First-principles data

* Mo(110), with half a layer of O in threefold hollows (2×1), then modified (added Cl: 3.6 per nm²), recoil ejection of Cl from the surface, primary knock-on atom Cl in the topmost position, 3 Cl–Mo bonds to the slab, directed along the normal toward vacuum, 1.12 nm² cell, 0 K: PBEsol on r²SCAN geometries (remark: the same calculation in r2SCAN missed its lab check on differences between elements' cohesive energies) ΔE for removal of neutral Cl to infinity (all atoms frozen) 4.37 eV
* initially bare TiN(100), with N replaced by O at 5.6 per nm², recoil ejection of TiO2 from the surface, outward-normal kick to the whole TiO₂ group incl. shared ligands, 3 Ti-N and 8 O-Ti bonds to the surface, Ti 0.27 Å below the highest atom, 0.71 nm² cell, 0 K: r²SCAN+rVV10 on r²SCAN geometries (remark: not checked against measurements) frozen-fragment dissociation energy for loss of neutral TiO₂ 17.00 eV
* a-HfO₂ with each replaced O exchanged for 2 Cl, 0.8 per nm², starting from the bare surface, recoil ejection of Cl from the surface, Cl bonded to 2 Hf atoms of the slab and 0.44 Å lower than the highest atom, initial velocity along the outward normal, 1.19 nm² supercell, T = 0 K: RPBE on r²SCAN geometries (remark: not checked against measurements; a learned potential made the glass) ΔE for removal of neutral Cl to infinity (all atoms frozen) 5.24 eV
* initially bare β-Si3N4(10-10), then modified (added HF: 6.8 per nm²), recoil ejection of NH3 from the surface, non-covalently held NH₃, kicked as one body along the outward surface normal, N depth 0.69 Å from the topmost atom, 1.32 nm² cell, 0 K: RPBE on r²SCAN geometries (remark: not checked against measurements) frozen-fragment dissociation energy for loss of neutral NH₃ 0.30 eV
* H-terminated Si₀.₅Ge₀.₅(100)-(2×1) (one H per dimer atom) after addition of 2.4 HCl per nm², recoil ejection of H from the surface, H atom 1.84 Å below the topmost atom, with 1 H-Ge bond to the surface, recoil along the outward surface normal, 1.22 nm² cell, 0 K: r²SCAN (remark: not checked against measurements) ΔE for removal of neutral H to infinity (all atoms frozen) 3.17 eV
* H-covered Si(110) (one H on each first-layer Si) after incorporating 0.8 HCl units per nm² of surface, recoil ejection of SiH2 from the surface, COM kick to SiH₂ along the outward normal, 2 Si-Si bonds to slab, group's Si at depth 1.36 Å from topmost atom, A_cell = 1.25 nm², T = 0 K: r²SCAN (remark: this method missed its lab check on differences between elements' cohesive energies) frozen-fragment dissociation energy for loss of neutral SiH₂ 5.30 eV
* bare p(2×2) buckled-dimer (100) surface of germanium modified by adding 15.6 fluorine atoms per square nanometer, recoil ejection of F from the surface, outermost F atom with 1 F-Ge bond to the surface, recoil along the outward surface normal, 1.28 nm² cell, 0 K: RPBE on r²SCAN geometries (remark: the same calculation in r2SCAN missed its lab check on differences between elements' cohesive energies) ΔE for removal of neutral F to infinity (all atoms frozen) 4.69 eV
* Cl/Al(110) at a coverage of 4.4 atoms/nm², recoil ejection of AlCl from the surface, kick along the outward normal to the group fragment of 1 Al and 1 Cl as a whole with ligands that it shared with its neighbours, which has 7 Al-Al, 1 Al-Cl and 1 Cl-Al bonds to the surface and whose Al lies 2.12 Å below the highest atom, 0.90 nm² cell at 0 K: RPBE on r²SCAN geometries (remark: the same calculation in r2SCAN missed its lab check on differences between elements' cohesive energies) frozen-atom removal energy (to take neutral fragment of 1 Al and 1 Cl far away with every atom frozen) 1.99 eV
* clean MgO(100) surface, recoil ejection of O from the surface, 1.41 nm² cell at 0 K, topmost O with 5 O-Mg bonds to the surface, kick at 50° from the outward normal and a random open azimuth: RPBE on r²SCAN geometries (remark: not checked against measurements) ΔE for removal of neutral O to infinity (all atoms frozen) 8.68 eV
* α-cristobalite SiO₂(101) at a coverage of 4.9 F/nm², recoil ejection of SiF from the surface, kick 25° from the outward normal at a random open azimuth to the group SiF as a whole, which has 3 Si-O bonds to the surface and whose Si lies 1.45 Å below the highest atom, 1.63 nm² cell at 0 K: r²SCAN+rVV10 on r²SCAN geometries (remark: not checked against measurements) frozen-fragment dissociation energy for loss of neutral SiF 16.32 eV
* rearranged form of amorphous InGaZnO4 with OH, recoil ejection of OH from the surface, kick along the outward normal to the group OH as a whole, which has 2 O-Zn bonds to the surface and whose O lies 0.61 Å below the highest atom, 1.16 nm² cell at 0 K: r²SCAN (remark: not checked against measurements; a learned potential made the glass) frozen-fragment dissociation energy for loss of neutral OH 4.90 eV
* bare α-Al2O3(0001), recoil ejection of O from the surface, kick 50° from the outward normal at a random open azimuth to the O atom, which has 3 O-Al bonds to the surface and lies 0.14 Å below the highest atom, 1.37 nm² cell at 0 K: RPBE on r²SCAN geometries (remark: not checked against measurements) ΔE for removal of neutral O to infinity (all atoms frozen) 8.45 eV